With SevenNet-l3i5 (machine-learned potential), we obtain for Sc substituting for La in SrLa2O4 (Fd-3m) (1 in 8) a substitution energy E$_{sub}$ of 0.13 eV.

With TM, we obtain for Mo on the Pd site (Mo$_{\mathrm{Pd}}$) in B2 PdAl (Pm-3m, cubic) (1 out of 16) (remark: doubtful: it includes the strain energy of another functional's geometry) a substitution energy E$_{sub}$ of 1.49 eV.

Calculations on Hg on the In site (Hg$_{\mathrm{In}}$) (site 2 of 3) in YSc$_{3}$In$_{3}$N$_{7}$ (Cm, monoclinic) (1 out of 9) with DFT-HSE06 (remark: doubtful: it includes the strain energy of another functional's geometry) yield a substitution energy E$_{sub}$ of 3.79 eV.

Calculations on In on the Al site (In$_{\mathrm{Al}}$) (5-fold site) in LaAl$_{3}$Si (I4mm, tetragonal) (1 out of 15) with vdW-DF-cx (remark: doubtful: it includes the strain energy of another functional's geometry) yield a substitution energy E$_{sub}$ of 0.44 eV.

Calculations on Bi substituting for Te (next to 1 As and 2 Sb) in SbAsTe3 (Pnma) (1 in 24) with r2SCAN+D4 (remark: doubtful: it includes the strain energy of another functional's geometry) yield a substitution energy E$_{sub}$ of 0.72 eV.

Calculations on C on the N site (C$_{\mathrm{N}}$) (site 1 of 5) in Cr$_{2}$TiW$_{2}$N$_{5}$ (P3m1, trigonal) (1 out of 20) with DFT-r2SCAN (remark: doubtful: it includes the strain energy of another functional's geometry) yield a substitution energy E$_{sub}$ of -1.05 eV.

With DFT-HSE06, we obtain for Te substituting for P in KZnP (P63/mmc) (1 in 8) a substitution energy E$_{sub}$ of 0.70 eV.

Calculations on W substituting for Sc (8-fold site) in Sc4Pt3Ag (R-3m) (1 in 16) with DFT-HSE06 yield a substitution energy E$_{sub}$ of 3.71 eV.

With PET-MAD-S 1.6 (machine-learned potential), we obtain for Hf on the Sr site (Hf$_{\mathrm{Sr}}$) (site 1 of 2) in BaSr$_{2}$Cu (R3m, rhombohedral) (1 out of 14) a substitution energy E$_{sub}$ of 1.60 eV.

Calculations on Cu on the Al site (Cu$_{\mathrm{Al}}$) (11-fold site) in Ni$_{6}$ZnAl$_{8}$ (R-3, rhombohedral) (1 out of 16) with DFT-HSE06 yield a substitution energy E$_{sub}$ of 1.69 eV.

With DFT-r2SCAN, we obtain for Al on the Zn site (Al$_{\mathrm{Zn}}$) in BaLaAu$_{2}$Zn$_{2}$ (P-3m1, trigonal) (1 out of 8) a substitution energy E$_{sub}$ of -0.04 eV.

Calculations on Te on the I site (Te$_{\mathrm{I}}$) (next to 2 Cd) in ordered Cd$_{0.5}$Zn$_{0.5}$I$_{2}$ (P-4m2, tetragonal) (1 out of 16) with r2SCAN+D3(BJ) yield a substitution energy E$_{sub}$ of 1.80 eV.

Calculations on Pt on the Ta site (Pt$_{\mathrm{Ta}}$) (13-fold site) in Ta$_{2}$Se (P4/nmm, tetragonal) (1 out of 16) with PET-OMAD-S (machine-learned potential) (remark: doubtful: it includes the strain energy of another functional's geometry) yield a substitution energy E$_{sub}$ of 0.42 eV.

Calculations on Cd on the Mn site (Cd$_{\mathrm{Mn}}$) in CsMnF$_{4}$ (P4/n, tetragonal) (1 out of 4) with DFT (LDA) (remark: doubtful: it includes the strain energy of another functional's geometry) yield a substitution energy E$_{sub}$ of 2.02 eV.

With DFT-PBEsol, we obtain for Na substituting for Sr in SrAl4O7 (C2/c) (1 in 4) a substitution energy E$_{sub}$ of 5.22 eV.

With WC, we obtain for Sb substituting for Hg in Cu2HgSiSe2Te2 (Fmm2) (1 in 4) (remark: doubtful: it includes the strain energy of another functional's geometry) a substitution energy E$_{sub}$ of 1.05 eV.

With MACE-MPA-0 (machine-learned potential), we obtain for W on the Mo site (W$_{\mathrm{Mo}}$) in MoCu$_{2}$Al$_{6}$ (P-3m1, trigonal) (1 out of 4) a substitution energy E$_{sub}$ of 0.48 eV.

Calculations on C on the N site (C$_{\mathrm{N}}$) (next to 1 Al and 3 Ga) in ordered Ga$_{0.75}$Al$_{0.25}$N (Pmm2, orthorhombic) (1 out of 16) with r2SCAN+D3(BJ)-ATM yield a substitution energy E$_{sub}$ of 4.11 eV.

Calculations on I on the Se site (I$_{\mathrm{Se}}$) (site 1 of 2) in TaSe$_{2}$ (Cm, monoclinic) (1 out of 24) with rVV10 yield a substitution energy E$_{sub}$ of -0.18 eV.

Calculations on Ni on the Pt site (Ni$_{\mathrm{Pt}}$) in a sheet of PtPdTe$_{3}$S (1 out of 4) with r2SCAN+rVV10 yield a substitution energy E$_{sub}$ of 0.51 eV.

With PET-OMat-S (machine-learned potential), we obtain for Cd on the Al site (Cd$_{\mathrm{Al}}$) in MgAg$_{6}$Al (P4/mmm, tetragonal) (1 out of 4) a substitution energy E$_{sub}$ of 0.05 eV.

Calculations on Pt on the Cu site (Pt$_{\mathrm{Cu}}$) in YbPdCu$_{4}$ (F-43m, cubic) (1 out of 16) with AM05 (remark: doubtful: it includes the strain energy of another functional's geometry) yield a substitution energy E$_{sub}$ of -0.77 eV.

With DFT-r2SCAN, we obtain for Hg on the Ag site (Hg$_{\mathrm{Ag}}$) in Ag$_{2}$GeSTe$_{2}$ (Cm, monoclinic) (1 out of 12) a substitution energy E$_{sub}$ of 0.15 eV.

Calculations on N on the S site (N$_{\mathrm{S}}$) (site 2 of 2) in Hf$_{3}$TiS$_{4}$Se$_{4}$ (P-3m1, trigonal) (1 out of 12) with r2SCAN+rVV10 yield a substitution energy E$_{sub}$ of 1.70 eV.

With TM, we obtain for Pt on the Pd site (Pt$_{\mathrm{Pd}}$) (next to 4 Au and 8 Pd) in Pd$_{5}$Au$_{2}$Cu (I4/mmm, tetragonal) (1 out of 20) (remark: doubtful: it includes the strain energy of another functional's geometry) a substitution energy E$_{sub}$ of 0.04 eV.

Calculations on Sb on the Si site (Sb$_{\mathrm{Si}}$) in Ba$_{2}$SiS$_{4}$ (Ama2, orthorhombic) (1 out of 4) with DFT-r2SCAN yield a substitution energy E$_{sub}$ of 2.72 eV.

Calculations on Pb on the Sb site (Pb$_{\mathrm{Sb}}$) in Ti$_{7}$Nb$_{3}$Ga$_{3}$Sb$_{3}$ (P-62m, hexagonal) (1 out of 6) with DFT-HSE06 (remark: doubtful: it includes the strain energy of another functional's geometry) yield a substitution energy E$_{sub}$ of 1.47 eV.

With MACE-MPA-0 (machine-learned potential), we obtain for Se on the O site (Se$_{\mathrm{O}}$) (3-fold site) in NaRuBi$_{2}$O$_{6}$ (R3, rhombohedral) (1 out of 18) a substitution energy E$_{sub}$ of 2.84 eV.

Calculations on Hf on the Ta site (Hf$_{\mathrm{Ta}}$) in LiTaCoGa (F-43m, cubic) (1 out of 8) with DFT-r2SCAN yield a substitution energy E$_{sub}$ of -0.05 eV.

With rMS-RPBEl, we obtain for In substituting for Si (site 2 of 2) in MgBeSi2As4 (I-4) (1 in 10) (remark: doubtful: it includes the strain energy of another functional's geometry) a substitution energy E$_{sub}$ of 0.47 eV.

Calculations on As substituting for C (next to 1 Si) in SnSi4C3Ge2 (P3m1) (1 in 9) with DFT-PBEsol yield a substitution energy E$_{sub}$ of 1.11 eV.

With DFT (LDA), we obtain for S on the Br site (S$_{\mathrm{Br}}$) in CsGeBiBr$_{6}$ (P312, trigonal) (1 out of 18) (remark: doubtful: it includes the strain energy of another functional's geometry) a substitution energy E$_{sub}$ of 1.76 eV.